First-principles data

* Cd$_{2}$P$_{3}$Cl (C2/c): r²SCAN+rVV10 density 4.41 g/cm³, formation energy with respect to competing phases -8 meV per atom, crystal binding energy relative to isolated atoms 2.93 eV atom⁻¹
* HgCd$_{2}$ZnO$_{4}$ (Pc): DFT (r2SCAN) density 7.51 g/cm³, formation energy with respect to competing phases 97 meV per atom, crystal binding energy relative to isolated atoms 2.98 eV atom⁻¹
* GaAl$_{5}$Sb$_{6}$ (P31m): r²SCAN+rVV10 density 4.45 g/cm³, formation energy with respect to competing phases 10 meV per atom, crystal binding energy relative to isolated atoms 3.43 eV atom⁻¹
* KCa$_{4}$P$_{2}$Br$_{3}$ (R$\bar{3}$m): DFT (r2SCAN) density 2.92 g/cm³, formation energy with respect to competing phases 9 meV per atom, crystal binding energy relative to isolated atoms 3.83 eV atom⁻¹